Calculated properties

1. CH$_2$CHCHCH adsorbate on the silicon-terminated (111) face of TiSi$_2$ in the C54 structure: rev-vdW-DF2 (remark: the surface itself rearranges) net Bader charge on the adsorbate -1.77 e, work function change on adsorption (one adsorbate per 1.36 nm²) -0.30 eV, highest harmonic wavenumber of the adsorbate 3071 cm-1
2. amorphous SiO$_2$ with 4.1 OH per 100 Å² of surface, reaction Ru(tmm)(CO)3 → Ru(tmm)(CO)2* + CO (Ru(tmm)(CO)3 = tricarbonyl(trimethylenemethane)ruthenium), 1.45 nm² surface unit cell: rev-vdW-DF2//r²SCAN+rVV10 (remark: not checked against measurements; one patch of a glass that a learned potential made; the slab has a lower form) reaction energy (from the separated reactants to the adsorbed products) 0.93 eV, reaction energy (from the separated reactants to the separated products) 0.98 eV, desorption energy of the gaseous product 0.05 eV
3. bare Co(0001) surface, ordered monolayer of the thiol C8H18S (R-SH → RS* + ½ H2, R = octyl), 5.44 molecules/nm², 2 per cell: optB88-vdW on rev-vdW-DF2 geometries (remark: this kind of calculation missed its lab check; such changes were mostly too negative; noisy by about 0.05 eV) change in work function on coating -1.68 eV
4. intermediate in the oxidative addition reaction RhCl(PF3) + SiH2Cl2 → Rh(SiH2Cl)Cl2(PF3) in the gas phase, triplet, with both the old and the new bonds, off the path: r²SCAN-D4//ωB97X-D3(BJ) (remark: not checked against measurements) enthalpy at 298 K relative to the separated reactants -73.2 kJ/mol
5. aluminium arsenide, substitutional tin impurity at the aluminum site, 1×10²⁰ cm⁻³ of defects in the +1 charge state, neglecting phonon-carrier scattering: PBEsol (partly with r²SCAN force constants) + T-matrix and Boltzmann transport (remark: the same calculation in r2SCAN missed its lab check on dopants that give free carriers; the defect's scattering is probably a little low) lattice thermal conductivity at 300 K (with only the defect's force-constant change) 61.7 W/(m K)
6. adsorbed CH$_3$CH$_2$CH$_3$ on Cu(111): optB88-vdW//rev-vdW-DF2 (remark: the same calculation in rev-vdW-DF2 missed its lab check) adsorption energy (negative if bound) -0.39 eV, formation energy (against CH4(g) and H2(g)) 0.95 eV
7. biaxially strained H-passivated Si(001)-2×1 (ε = −1.5%), neutral Sb atom on Si's site, 2.29 nm² surface cell: r²SCAN+rVV10 (remark: a state is metallic, and so sensitive to the k-mesh) change in the cell's outward dipole (with Sb in the top atomic layer, from the slab with Sb in the ninth atomic layer) 0.71 e Å, change in the cell's outward dipole (with Sb in the third atomic layer (between the dimer rows), from the slab with Sb in the ninth atomic layer) 0.44 e Å, change in the cell's outward dipole (with Sb in the third atomic layer (under a dimer row), from the slab with Sb in the ninth atomic layer) 0.44 e Å, change in the cell's outward dipole (with Sb in the fourth atomic layer (between the dimer rows), from the slab with Sb in the ninth atomic layer) 0.43 e Å, change in the cell's outward dipole (with Sb in the fourth atomic layer (under a dimer row), from the slab with Sb in the ninth atomic layer) 0.40 e Å, change in the cell's outward dipole (with Sb in the sixth atomic layer, from the slab with Sb in the ninth atomic layer) 0.23 e Å
8. [Cu(C$_2$H$_3$O$_2$)(H$_2$O)$_5$]+ in water, octahedral, doublet, ligand bound by 1 carboxyl O; ligand, in any protonation state: acetate: B3LYP-D4/C-PCM with 12 explicit outer waters mean bond length from Cu to the ligand's carboxyl O 2.001 Å, mean bond length from Cu to water 2.186 Å, number of hydrogen bonds donated to the outer waters 9, number of hydrogen bonds accepted from the outer waters 7
9. W(110) with its terrace covered by 3.5 Cl per nm², etch step *WO + *Cl → WOCl(g) (the W is an adatom, and takes Cl from the terrace), surface unit cell of 1.13 nm²: rev-vdW-DF2//r²SCAN+rVV10 (remark: not checked against measurements) reaction energy (to the adsorbed products, before desorption) -0.69 eV, reaction energy (to the adsorbed product in its lowest form found) -0.82 eV
10. octafluorocyclobutane adsorbed on 4H-SiC(0001), with one H on each top Si atom, coverage 1.02 per nm², intact: r²SCAN+rVV10 shortest nonbonded distance from adsorbate F to surface H 2.68 Å
11. O-vacancy defect near the interface of an amorphous Al$_2$O$_3$ film on amorphous InGa$_3$Zn$_2$O$_8$, depth in a-InGa$_3$Zn$_2$O$_8$ = 2.6 Å, relative to interface 1: HISS (remark: one site in one model; a metastable level in HSE06; the same calculation in HSE06 missed its lab check) transition level above valence band of amorphous InGa3Zn2O8 (+1/0) 2.62 eV
12. amorphous Si:H at 10 at.% H concentration (cell composition H$_{12}$Si$_{108}$), one CH4 molecule, guest in the most stable position of one cell, its centre 2.09 Å from the nearest atom of the empty glass, nearest guest–host pair H–H at 2.06 Å: PBE0-D3(BJ) on r²SCAN+rVV10 geometries (remark: not checked against measurements; a learned potential made the glass) solution energy (from the free gas, negative if bound) 0.08 eV
13. In-Zn-O in the amorphous phase (In:Zn at. ratio 5:1), Zn atom (bonded to 5 O at 1.99 to 2.25 Å), defect-free, melt-quenched sample 2: HSE06 on r²SCAN geometries (remark: such values missed their lab check; a learned potential made the glass) quadrupole coupling C_Q of ⁶⁷Zn 21.6 MHz
14. rhombohedral IGZO (space group R3m, #160), substitutional bismuth impurity at the zinc site: DFT-r2SCAN unpaired electrons (charge +3) 0.0, unpaired electrons (charge +2) 1, unpaired electrons (charge +1) 0.0, local moment on the Bi atom (charge +2, in its PAW sphere) 0.09 μB
15. non-crystalline Hf$_2$Si$_2$O$_5$N$_2$, reaction Si-N + H2O → Si-OH + H-N of one molecule with one Si-N bond, one representative 1.7 Å bond, attacked Si coordinated by 2 O and 2 N, leaving N by 3 Si at 122° and 123° to that bond: transition-state theory on r²SCAN+rVV10 (remark: not checked against measurements; a learned potential made the glass; other bonds change too; the search is unsure in glasses with a metal; the highest of 2 saddles; includes the molecule's move from another atom, where it may react more easily; rough, as the saddle's unstable mode wasn't resolved; the attacked bond doesn't fully break; a higher saddle may lie on the way; no tunnelling or back reaction) log10 of the rate constant in s⁻¹ (once the molecule is beside the bond, 400 °C) -7.8, log10 of the rate constant in s⁻¹ (once the molecule is beside the bond, 900 °C) 1.0
16. the aqueous equilibrium [Ti(OH)4(H2O)2] + C5H9NO2 ⇌ [Ti(C5H8NO2)(OH)3(H2O)] + 2 H2O, ligand, in any protonation state: L-prolinate: r²SCAN-D4/SMD//B3LYP-D4 with no outer waters (remark: not checked against measurements, and ωB97M-V/SMD's mean absolute error on binding constants is 8.1 log units) log10 of the equilibrium constant at 25 °C 5.9
17. bare W(110) versus amorphous SiO2 with 4.1 OH per nm², initial uptake of trimethylaluminium after the inhibitor bis(dimethylamino)dimethylsilane (100 Pa; a layer with a one-molecule gap in each cell wherever it stays), precursor at 10 Pa: transition-state theory on optB88-vdW//r²SCAN+rVV10 (no better than guessing on published processes) (remark: r2SCAN+rVV10 missed its lab check on sticking probabilities; first steps on ideal surfaces, not a film's selectivity; one patch of a glass that a learned potential made; the limits are for a further step that takes 1 s or no time; the slab has a lower form; this approach missed its lab check on selectivity; uptake on SiO2 may be too high; uptake on W(110) may be too high) lower limit of log10 of the uptake rate on W(110) over that on SiO2 (350 °C) -1.6, upper limit of log10 of the uptake rate on W(110) over that on SiO2 (350 °C) 1.0
18. gaseous V(SiH3)Cl3, name: trichloro(silyl)vanadium: ωB97M-V without VV10//ωB97X-D3(BJ) dipole moment 0.87 D
19. S vacancy near the a-HfO$_2$/monolayer-MoS$_2$ interface, 1.5 Å into the monolayer MoS2 from interface 1, total charge +1, reaction: H in the S vacancy → the vacancy + H on a nearby anion: HSE06+D3(BJ) (remark: one path at one site in one model; not checked against measurements) forward barrier 1.54 eV
20. hafnon (hafnium orthosilicate), interstitial hydrogen next to interstitial hydrogen, ground-state configuration in each charge state: DFT-HSE06 (remark: the pair may not be bound; not checked against measurements) relaxation volume (charge +2, Fermi level at the valence band top) 4.3 Å³, relaxation volume (charge +2, Fermi level at the conduction band bottom) 12.2 Å³, slope of the formation energy with tensile biaxial strain in the (001) plane (charge +2, Fermi level at the valence band top) -80 meV/%, slope of the formation energy with tensile strain under uniaxial stress along [100] (charge +2, Fermi level at the valence band top, minimum over orientations) -106 meV/%, slope of the formation energy with tensile strain under uniaxial stress along [100] (charge +2, Fermi level at the valence band top, maximum over orientations) 30 meV/%
21. amorphous HfO$_2$ with 6.7 OH per 100 Å² of surface, (cyclopentadienyl)tris(dimethylamido)hafnium adsorbed on a full inhibitor layer of methanesulfonic acid (bound by MeSO3H + OH* → CH3SO3* + H2O; 4.2 per nm²), less one molecule per cell,, 1.19 nm² surface unit cell: transition-state theory on r²SCAN+rVV10 (remark: not checked against measurements; one patch of a glass that a learned potential made; the reference layer relaxed to a lower form; with estimated vibrations) Arrhenius activation energy of molecular desorption (250 °C) 0.81 eV, log10 of the prefactor of molecular desorption in s⁻¹ (250 °C) 19.1, log10 of the rate constant of molecular desorption in s⁻¹ (150 °C) 9.5, log10 of the rate constant of molecular desorption in s⁻¹ (250 °C) 11.3, log10 of the rate constant of molecular desorption in s⁻¹ (350 °C) 12.6
22. Bi single atom on pristine InSe monolayer, free-standing: r²SCAN+rVV10 (remark: this method missed its lab check) binding energy (at its deepest site, against the free atom, positive if bound) 0.27 eV, energy relative to the free atom (at the transition state for passing through) 1.41 eV, energy relative to bulk Bi (at its deepest site) 2.27 eV, energy relative to bulk Bi (at the transition state for passing through) 3.96 eV
23. the aqueous equilibrium [CrO2(O2)(OH)]⁻ ⇌ [CrO3(O2)]²⁻ + H⁺, ligand, in any protonation state: peroxide: r²SCAN-D4/SMD//B3LYP-D4 with 12 explicit outer waters (remark: the same calculation in ωB97M-V/SMD missed its lab check; the method's mean absolute error on like measurements is 2.6 log units) pKa at 25 °C 7.6
24. Σ3 (22-1)/(001)[1-10] asymmetric tilt grain boundary in rock-salt TiN: DFT-r2SCAN (remark: not checked against measurements) grain boundary energy 2.3 J/m², excess volume per area 0.59 Å
25. F-43m InAs containing 6.6×10²⁰ cm⁻³ of Sn_In defects (3.7% of In sites), periodic impurity array (q = 0), undoped r2SCAN+rVV10 latt. params., w/o SOC: HSE06 on r²SCAN geometries (remark: not checked against measurements; the sampled k-points may miss some valleys) Fermi level above the conduction band edge (undoped host with as many electrons in jellium) 1.402 eV
26. gas-phase reaction WF3(OH)3 → WF2(OH)3 + F: CCSD(T)//PBE0-D3(BJ) bond dissociation enthalpy at 298 K 454.8 kJ/mol
27. hydroxylated (111) facet of bixbyite-structured In$_2$O$_3$ with 3.4 bridged OH groups/nm², band of the antisymmetric Hf-Cl stretch of Cl bonded to Hf (mixed with the skeletal bend at In bonded to six O; antisymmetric In-O stretch of OH bonded to three In; the lower in wavenumber of 2 such; one mode per cell) at the reacting site after the step O-H* + HfCl4 → O-HfCl3* + HCl, 1.8 nm² supercell: rev-vdW-DF2 (remark: the product may have lower forms) mean length of the stretching bonds 2.433 Å
28. amorphous Si3N4 with 4.3 NH2 and 4.3 NH per nm², dicarbonyl(cyclopentadienyl)(ethyl)ruthenium adsorbed on a full inhibitor layer of acetylacetone (enol) (bound by Hacac + NH2* → C5H7O2* + NH3; 3.4 per nm²), less one molecule per cell,, 1.16 nm² cell: optB88-vdW//r²SCAN+rVV10 (remark: not checked against measurements; one patch of a glass that a learned potential made; the slab has a lower form) molecular adsorption energy (negative if bound) -1.14 eV
29. the gas-phase dissociative electron attachment e⁻ + MeSH → CH3⁻ + SH, parent molecule: methanethiol: B2GP-PLYP-D3(BJ)//ωB97X-D3(BJ) (remark: not checked against measurements) thermochemical threshold energy at 0 K 3.07 eV
30. adsorbed CH$_3$CNHCH$_3$ on Ru(0001): rev-vdW-DF2 net Bader charge on the adsorbate -0.26 e, work function change on adsorption (one adsorbate per 1.02 nm²) -0.93 eV, highest harmonic wavenumber of the adsorbate 3272 cm-1
31. decomposition of chemisorbed or physisorbed CH$_2$N to surface-bound CH$_2$ and N on Co/Si-terminated CoSi(100): harmonic transition-state theory on r²SCAN+rVV10//rev-vdW-DF2 (remark: the same calculation in rev-vdW-DF2 missed its lab check on barriers; the slab's lower magnetic state isn't used) log10 of the forward rate constant in s⁻¹ (200 °C) -0.7, log10 of the forward rate constant in s⁻¹ (300 °C) 1.8, log10 of the forward rate constant in s⁻¹ (400 °C) 3.5
32. Langmuir–Hinshelwood step cyclo[CCH$_2$CH$_2$CCHCH$_2$CH$_2$CH](a) + O(a) → cyclo[CCCH$_2$CH$_2$CCHCH$_2$CH$_2$](a) + OH(a) over Ir(211): harmonic transition-state theory on rev-vdW-DF2 (remark: this method missed its lab check on barriers; a much lower path may exist) log10 of the forward rate constant in s⁻¹ (200 °C, per site at unit coverages) -4.5, log10 of the forward rate constant in s⁻¹ (300 °C, per site at unit coverages) -1.4, log10 of the forward rate constant in s⁻¹ (400 °C, per site at unit coverages) 0.7, log10 of the backward rate constant in s⁻¹ (300 °C, per site at unit coverages) -6.7